First-principles data

Task: estimate the DFT-r2SCAN result for the Cu_Co + O_i defect complex in cobalt (Co) in Fm-3m (108-site supercell, pair separation 2.00 Å, 4 common host neighbors, O coordinated by 5 Co).
Answer: d_min(O-Co) 1.88 Å